Simulation summary

Nb2MoRu3Si3 [Amm2] was studied in DFT (r2SCAN), where its theoretical density equals 8.541 g/cm^3, its mean nearest-neighbour distance equals 2.498 Å, its a-axis length equals 3.753 Å, its b-axis lattice constant equals 10.82 Å, its cell parameter along the c axis equals 6.409 Å and its ⟨d⟩ from the Nb site to its 11 NNs equals 2.813 Å.
Within DFT (PBE), Na2P2Te3S3 [Cm] is found to have a theoretical density of 3.190 g/cm^3, a mean nearest-neighbour distance of 2.418 Å, an a-axis length of 10.78 Å, a b-axis lattice constant of 9.700 Å, a cell parameter along the c axis of 7.025 Å and a conventional unit cell angle β of 123.7 deg.